First-principles data

## amorphous ternary oxide containing gallium and zinc in a mole ratio of 1 to 5, Zn atom (bonded to 4 O; 3.56 Å from the defect) at interstitial H (charge +1; as a hydroxyl; nearest metals Zn at 2.3 Å, Zn at 2.4 Å, Zn at 2.4 Å, Ga at 2.6 Å and Zn at 3.1 Å)
DFT (r2SCAN) results
remark: such values missed their lab check; a learned potential made the glass; includes a lasting rearrangement of the glass
⁶⁷Zn C_Q: 23.4 MHz
η (EFG): 0.53

## amorphous ternary oxide containing indium and zinc in a mole ratio of 1 to 5, Zn atom (bonded to 4 O at 1.93 to 1.99 Å) (the lower in coupling of 2 such), pristine structure from quench run 4
DFT (r2SCAN) results
remark: such values missed their lab check; a learned potential made the glass
⁶⁷Zn C_Q: -17.9 MHz
η (EFG): 0.81